[HSE] wurtzite aluminium nitride [P6₃mc, hexagonal], substitutional Ti impurity at the Al site paired with a H interstitial, charge -1, spin 1/2, about Cs symmetry, nucleus: Al with 4 N at 1.85 to 1.91 Å, 3.25 Å from the atom with the most spin, mean of 2 alike: aluminum-27 nuclear quadrupole coupling eQV_zz/h = -3.40 MHz, quadrupolar asymmetry parameter ηQ = 0.61, net unpaired spin inside the atomic Voronoi polyhedron = 0.003 electrons, local p-channel spin population (PAW-sphere projection) = 0.001 electrons
[HISS] near-interfacial O_i defect in an a-HfO₂/a-InGaZnO₄ stack, 3.8 Å into the amorphous HfO2 from interface 1, bonded to 3 Hf at charge +2, bonded to 1 Ga + 2 Hf + 1 In at charge -2, Fermi level at the VBM of amorphous InGaZnO4, against O2 molecules (remark: one site in one model; the defect moves or rebonds away from this site; not converged with the cell's size; not checked against measurements): defect formation energy in charge state +2 = -3.76 eV
[HSE06 on r2SCAN geometries] amorphous In-Ga-Zn oxide (In:Ga:Zn = 2:1:2), Zn atom (bonded to 4 O; 3.94 Å from the defect) at an O vacancy holding one H (charge -1; as H on metal; the missing O was bonded to 1 In, 1 Ga and 1 Zn; nearest metals Ga at 1.5 Å, Zn at 1.9 Å, In at 2.0 Å, Zn at 3.4 Å and Zn at 3.7 Å) (remark: such values missed their lab check; a learned potential made the glass; it may ionize in a larger cell; metals trap two of the electrons, and in HSE06 such forms are almost never as stable as charge +1): electric quadrupole interaction constant C_Q(⁶⁷Zn) = -25.5 MHz
[r2SCAN+rVV10] clean Mo(110) surface, band of the C-H stretch of CH3 bonded to C (the lower in wavenumber of 2 such; one mode per cell) at the reacting site before the step Et* + H* → C2H6 (earlier: C2H6 dissociates at a bond to H), in-plane cell area of 1.1 nm² (remark: not checked against measurements): per-cell infrared absorption intensity for light polarized normal to the surface = 9.9 km/mol